First-principles data

Pt (Fm-3m), edge dislocation with Burgers vector 1/2⟨110⟩, Burgers vector b = 1/2⟨110⟩, line direction ξ = ⟨112⟩, glide on (111), dipole supercell, d_core–core = 25 Å
functional: PBEsol
remark: not checked against measurements
lowest change in an atom's Voronoi volume from the bulk (at the core): -1.6 %
highest change in an atom's Voronoi volume from the bulk (at the core): 8.3 %
width holding 25% to 75% of the edge component's slip: 7.9 Å

MoOCl4 on O-precovered W(110) (half monolayer, threefold hollows, 2×1 periodicity), coverage 0.88 per nm², reacted: split into MoOCl3 (on O and W) and Cl (on W), 1 Mo-Cl bond opened
functional: rev-vdW-DF2
remark: not checked against measurements; other products may be lower
reactive adsorption energy from the gas (negative if exothermic): -3.23 eV

Y-substituted polar orthorhombic HfO2 with Y on 12.5% of cation sites and 3.12% of the O sites vacant to compensate it, biaxially strained (+2%) (111) film, one Hf28Y4O62 special quasi-random supercell, monodomain state, direction 1 the long axis and direction 3 the polar axis, with P measured from fluorite
functional: PBEsol
remark: not checked against measurements
elastic constant C44: 56 GPa
elastic constant C55: 48 GPa
elastic constant C66: 74 GPa

GaInO4Zn (R3m), Pt(Zn) defect, RTA at 300 K, ordered configuration, 1×10²⁰ cm⁻³ defects in the +2 charge state with 2 unpaired electrons each, without scattering by free carriers
functional: PBEsol (partly with r²SCAN force constants) + T-matrix and Boltzmann transport
remark: the same calculation in r2SCAN missed its lab check on dopants that give free carriers; the defect's scattering is probably a little low; leaves out scattering by the defect's spin or reorientation; the real, disordered material conducts heat much less well
phonon frequency (below which 50% of the heat is carried): 1.8 THz
phonon mean free path (below which 50% of the heat is carried): 110 nm

bare Cu(111), reaction [C5H7O2]* + Hf(OiPr)4 → OiPr* + [C5H7O2]Hf(OiPr)3* (Hf(OiPr)4 = tetraisopropoxohafnium) at a full inhibitor layer of acetylacetone (enol) (bound by Hacac → C5H7O2* + ½ H2; 2.7 per nm²), 1.48 nm² cell, gas at 10 Pa
functional: transition-state theory on r²SCAN+rVV10
remark: not checked against measurements; an unconfirmed saddle; with estimated vibrations
log10 of the prefactor of the reaction from the adsorbed state in s⁻¹ (250 °C): 13.1
log10 of the rate constant of the reaction from the adsorbed state in s⁻¹ (250 °C): 5.4

hydroxyl-covered MgO(111) with a starting bridging OH coverage of 13.1 nm⁻², after ligand exchange of 3.3 OH per nm² for Cl, removal of one surface atom as MgCl2(g), 0.92 nm² surface cell
functional: r²SCAN+rVV10
remark: not checked against measurements; an upper bound
removal energy (at the easiest site found, with any ligands taken from the surface): 6.02 eV

low quartz (O2Si), V(Si) defect, net magnetization 1 μB (q = -1), 0 μB (q = -2), metastable geometry for q = -2
functional: r2SCAN
remark: one charge is never the lowest (negative U)
mass-weighted displacement ΔQ between the charge states (-1/-2): 3.71 amu^½ Å
largest displacement of an atom between the charge states (-1/-2): 0.49 Å

aluminum (100) surface, bare before adsorption, with 18.9 × 10¹⁴ O atoms/cm² adsorbed, removal of one surface atom as Al(g), 1.27 nm² surface cell
functional: rev-vdW-DF2//r²SCAN+rVV10
remark: not checked against measurements; a rebuilt layer, which a real surface needn't reach; an upper bound
removal energy (at the easiest site found, with any ligands taken from the surface): 3.95 eV

polar o-phase (Pca21) Hf0.5Zr0.5O2 (111) film with 5 layers of metal ions and vacuum on both sides, [001] polar axis, layer-by-layer Hf/Zr ordering, peroxide-type O adsorption on both faces (1 added O per face per 45 Å²)
functional: r²SCAN+rVV10
remark: not checked against measurements
energy of the crystal that it was cut from relative to the bulk monoclinic (P21/c) phase: 38.7 meV per cation
vacuum level at the polarization's positive face minus that at its negative face: -1.89 eV
change in ionisation energy from the bare film (from the bulk band edge, mean of both faces): 0.14 eV

α-CaF2, Cl(i) defect, Δμ_i = 0 for all elements, relative to the elemental phases
functional: HSE06
remark: a lower state may be missing; not checked against measurements
formation energy with Fermi level in mid gap: 2.13 eV
most stable charge with Fermi level in mid gap: -1 e
formation energy with Fermi level at valence band top (charge +1): 0.92 eV
formation energy with Fermi level at valence band top (charge -1): 6.86 eV

IrSi (Pnma), carbon trapped by the iridium vacancy, C with 3 Si and 1 Ir neighbors, including vacancy formation, C and Ir chemical potentials from diamond and pure Ir
functional: r2SCAN
remark: not checked against measurements
solution energy (without zero-point energy): 3.86 eV

Cd-substituted polar orthorhombic ZrO2 with Cd on 6.25% of cation sites and 3.12% of the O sites vacant to compensate it, unstressed, one Zr30Cd2O62 special quasi-random structure, single-domain, long axis labelled 1, positive 3 along the polarization relative to the fluorite parent phase
functional: HSE06
remark: not checked against measurements
elastic constant C11: 325 GPa
elastic constant C22: 366 GPa
elastic constant C33: 373 GPa
elastic constant C23: 128 GPa
elastic constant C13: 104 GPa
elastic constant C12: 129 GPa

clean Ru(0001) surface, reaction C4H9S* → C4H9* + S* at a full inhibitor layer of butanethiol (bound by BuSH → C4H9S* + ½ H2; 5.7 per nm²), 1.57 nm² supercell
functional: r²SCAN+rVV10
Bader charge of the reacting Ru atom at the transition state: 0.15 e
Bader charge of the reacting C atom at the transition state: -0.16 e
Bader charge of the reacting S atom at the transition state: -0.44 e

Si-site Al at the commensurate tetragonal WSi2(110)/TiN(111) heterointerface, Ti-terminated on the TiN side, solute at the most compressed of the Si sites, 0.71 nm² of interface per solute, matching 4:9 surface unit cells, rotated 0.2°, TiN at 1.2% and 0.4% strain
functional: r2SCAN
remark: not checked against measurements; an idealized interface, with no sites tried inside the TiN
segregation energy from a substitutional site in bulk WSi2 (negative if bound): 0.42 eV

amorphous indium gallium oxide with an atomic In:Ga ratio of 1:1, O atom (bonded to 1 In and 2 Ga; 3.36 Å from the defect) at interstitial H (charge +1; as a hydroxyl; nearest metals In at 2.6 Å, In at 2.7 Å, Ga at 2.8 Å, In at 2.8 Å and Ga at 2.9 Å)
functional: r2SCAN
remark: such values missed their lab check; a learned potential made the glass
quadrupole coupling C_Q of ¹⁷O: 5.87 MHz
field-gradient asymmetry η: 0.26

an O vacancy in amorphous In-Ga-Zn oxide (In:Ga:Zn = 3:1:2), 168-atom sample no. 5, Fermi level at the conduction band minimum, against ½O2
functional: r2SCAN
remark: a learned potential made the glass; not checked against measurements
formation energy at the most stable site (charge +2): 1.68 eV
formation energy at the most stable site (charge 0): 2.52 eV

first transition state in the aqueous cleavage of the Hf-N bond of Hf(OH)3-NHHf(OH)3 (a cluster model of the oxidised surface of a nitride of Hf) by H2O2 (keeping its O-O bond), 3 further explicit waters, etchant at 1 mol/L, a path on which the metal first binds the new group; at this point: Hf-O forms and H transfer
functional: B3LYP-D4/C-PCM
Hf-N distance (bond to the leaving group): 2.251 Å
magnitude of the imaginary frequency: 120 cm-1
Hf-O distance (forming bond): 3.238 Å
angle between the forming bond and the bond to the leaving group: 69 degrees

germanium (100)-(2×1) surface passivated with one OH and one H per dimer, OH groups in a line on one side of the dimer row, reaction O-H* + AlCl3 → O-AlCl2* + HCl (first ligand exchange), 1.28 nm² surface cell
functional: ωB97M-V//r²SCAN+rVV10
remark: r2SCAN+rVV10 missed its lab check on barriers
activation barrier (from the adsorbed state): 1.01 eV
transition-state energy (relative to the separated reactants): -1.42 eV
reverse barrier (from an intermediate): 0.18 eV
overall barrier (largest rise from any state to a later one, desorption included): 1.12 eV

N_O in amorphous In-Zn oxide (In:Zn = 2:1), O site originally coordinated by three In atoms at 2.09, 2.09 and 2.12 Å
functional: HSE06 (relaxed in HSE06)
remark: a learned potential made the glass; not checked against measurements, and a related check on crystals missed; one site in one model; includes a lasting rearrangement of the glass
transition level below conduction band (0/-1): 0.14 eV
transition level above valence band (+1/-1): 1.91 eV
transition level above valence band (0/-1): 1.76 eV

Si(111)-H surface, reaction SiH2(g) + H* → SiH3* (insertion in a surface bond) at a surface Si atom, 1.15 nm² surface cell
functional: ωB97M-V//r²SCAN+rVV10
remark: not checked against measurements; a structure isn't fully relaxed
reaction energy (from the separated reactants to the product): -2.71 eV

CZr (Fm-3m), Ru(Zr) defect
functional: r2SCAN
Bader charge of Ru: 0.71 e
magnetic moment of Ru: 0.8 μB
relaxation volume: -6.9 Å³
shortest Ru-C distance: 2.33 Å

gas-phase ligand exchange ScCp3 + Al(CH3)3 → Sc(CH3)Cp2 + Al(CH3)2Cp
functional: r²SCAN-D4//ωB97X-D3(BJ)
remark: not checked against measurements
reaction enthalpy at 298 K: 52.0 kJ/mol

CoO (R3m)
functional: optB88-vdW//rev-vdW-DF2
remark: has imaginary modes; open d shells are described poorly without a U; only collinear orders in a small cell were searched
net magnetic moment per formula unit: 0.00 μB
largest atomic moment: 2.18 μB
measured: CoO (NaCl type, Fm-3m): ordered moment = 3.8 μB (for Co, extrapolated to 0 K)

monoclinic HfO2(-111) with hydroxyl coverages of 2.3 OH/nm² (terminal) and 2.3 OH/nm² (bridging), reaction O-H* + Hf(OtBu)4 → O-Hf(OtBu)3* + tBuOH (first ligand exchange), 1.31 nm² surface cell
functional: ωB97M-V//r²SCAN+rVV10
remark: r2SCAN+rVV10 missed its lab check on barriers; a higher saddle may lie on the way; crowded by its periodic images
activation barrier (from the adsorbed state): 1.29 eV
transition-state energy (relative to the separated reactants): -2.47 eV
reverse barrier (from the adsorbed products): 0.50 eV